Simulation summary

amorphous Hf54Sc25La21 oxide by r²SCAN+rVV10 (remark: a learned potential made the glass) → mean Born charge (Hf) 4.91 e, mean Born charge (La) 4.23 e, mean Born charge (O) -2.52 e, mean Born charge (Sc) 3.75 e
amorphous SiO₂–MgO–Al₂O₃ (82.3 mol% SiO₂, 13.5 mol% MgO, 4.2 mol% Al₂O₃) by r²SCAN+rVV10 (remark: a learned potential made the glass) → mean Born charge (Al) 2.71 e, mean Born charge (Mg) 2.04 e, mean Born charge (O) -1.65 e, mean Born charge (Si) 3.21 e
amorphous Ge₂₆Te₆₇Se₇ (at.%) by r²SCAN+rVV10 (remark: a learned potential made the glass) → mean Born charge (Ge) 2.09 e, mean Born charge (Se) -1.68 e, mean Born charge (Te) -0.66 e
amorphous Si78Al22 oxynitride with 60% N by r²SCAN+rVV10 (remark: a learned potential made the glass) → mean Born charge (Al) 2.84 e, mean Born charge (N) -2.28 e, mean Born charge (O) -1.95 e, mean Born charge (Si) 3.22 e